Computed values

| compound | symmetry | system | theory | remark | result |
|---|---|---|---|---|---|
| hexagonal lanthanum oxide | P-3m1, no. 164 | W interstitial, with the pure elements as reservoirs | HSE06 | a lower state may be missing; a hybrid suits this metal reservoir poorly; not checked against measurements | formation energy ΔEf with the Fermi level at the center of the bandgap 3.59 eV; defect charge state q (EF at midgap) 4 e; formation energy E_f of the defect with charge +4 for a Fermi level at the top of the valence band -6.96 eV; formation energy E_f of the defect with charge +2 for a Fermi level at the top of the valence band -0.95 eV; formation energy E_f of the defect with charge +1 for a Fermi level at the top of the valence band 2.49 eV; formation energy E_f of the defect with charge 0 for a Fermi level at the top of the valence band 6.59 eV |
| In2O3(111) (bixbyite, Ia-3, fluorinated surface, 3.4 F/nm²) | - | reaction In(OCH3)2* + F* + Si(CH3)3(OCH3)(g) → In(OCH3)3* + SiF(CH3)3(g) at a top In atom (originally bonded to 3 O and 3 F), 1.78 nm² cell | HSE06-D3(BJ)//r²SCAN+rVV10 | not checked against measurements | energy change on ligand uptake -0.38 eV |
| the gas-phase dissociation RhHCl2 → RhHCl + Cl | - | - | PBE0-D3(BJ)//ωB97X-D3(BJ) | not checked against measurements; a ground state's spin is unsure | 0 K bond dissociation energy 3.04 eV |
| β-Si3N4 | P63/m | Rh on Si's site, net spin 1 μB at charge -2 and 0 μB at charge -3, in a metastable form at charge -2 | r2SCAN | one charge is never the lowest (negative U); the spin is unsure | generalised configuration coordinate offset ΔQ between the -2 and -3 charge states 9.04 amu^½ Å; largest shift in atomic position between the relaxed -2 and -3 charge states 1.21 Å |